First-principles data

gas-phase reaction GaMe2(NiPr2) → GaHMe2 + iPrN=CMe2; transition-state theory on r2SCAN-D4//PBE0-D3(BJ) (remark: not checked against measurements); log10 of the first-order rate coefficient at the high-pressure limit, in s⁻¹, at 200 °C -0.2; log10 of the first-order rate coefficient at the high-pressure limit, in s⁻¹, at 300 °C 2.2